DFT-HSE06 predicts that the Ga-Zn pair (Ga_As–Zn_Ga) in GaAs (charge 0, spin 1/2, about Cs symmetry, nucleus: Ga with 3 As at 2.42 to 2.47 Å and 1 Ga at 2.50 Å, 2.5 Å from the atom with the most spin, mean of 2 alike) (remark: probably depends on the cell's size) has a N↑ − N↓ in the atom's Voronoi cell of 0.128 electrons, a s contribution to the site's PAW-sphere spin magnetisation of 0.013 electrons, a p-projected spin magnetization within the atom's PAW sphere of 0.100 electrons and a d-orbital spin population in the atom's PAW sphere of 0.010 electrons. PBEsol on HSE06 geometries gives Cr on a lattice site (Cr_Ge) in Ge (at the measured lattice, charge 0, spin 1, about Td symmetry, nucleus: Ge with 3 Ge at 2.45 Å and 1 Cr at 2.48 Å, 2.48 Å from the atom with the most spin, mean of 4 alike) (remark: may be spin-contaminated) a N↑ − N↓ in the atom's Voronoi cell of -0.087 electrons. r2SCAN on HSE06 geometries gives Ge on Al's site next to Li on Al's site in wurtzite AlN (P63mc) (charge +1, spin 1, about C1 symmetry, nucleus: Al with 4 N at 1.86 to 1.89 Å, 1.89 Å from the atom with the most spin) (remark: the ground state is unsure) a N↑ − N↓ in the atom's Voronoi cell of -0.004 electrons. PBEsol on HSE06 geometries gives the Sc-Ti pair (Sc_Hf–Ti_Hf) in monoclinic HfO2 (charge 0, spin 1/2, about C1 symmetry, nucleus: Hf with 7 O at 2.05 to 2.23 Å, 2.23 Å from the atom with the most spin) (remark: a lower, rearranged state exists) a N↑ − N↓ in the atom's Voronoi cell of -0.009 electrons.